First-principles data

| formula | method | remark | substitution energy of B for Cu (B referenced to gas-phase BH3 minus 3/2 H2, Cu to solid Cu) [eV] | segregation energy relative to the equivalent site 4.1 Å below the surface (negative if this site is favored) [eV] |
|---|---|---|---|---|
| substitutional B at a site 2.1 Å below the Cu(111) surface | r2SCAN+rVV10 on rescaled rev-vdW-DF2 geometries | the same calculation in rev-vdW-DF2 missed its lab check on pure metals | 0.77 | 0.01 |